L12 scandium trialuminide in Pm-3m, Cu on the Al site (Cu_Al)
functional: r2SCAN
remark: not checked against measurements
minimum principal component of the elastic dipole tensor (positive = expansive): -3.0 eV
P2, elastic dipole tensor eigenvalue with P1 ≤ P2 ≤ P3 (positive for expansion): -1.7 eV
maximum eigenvalue of the elastic dipole tensor Pij (positive = expansive): -1.7 eV